crystal	symmetry	case	functional	result
MgZn6O7	Imm2	+3% biaxial strain in the (001) plane, other dimensions held	PBE+D3(BJ)	theoretical lowest direct band-gap energy E_dir 0.993 eV
ordered Ge2.5Si0.5N4	R-3m	uniaxially strained by -2.4% along [1-100]	DFT (r2SCAN)	strain energy 8.964 meV/atom; axial stress under uniaxial loading (tensile positive) -12.10 GPa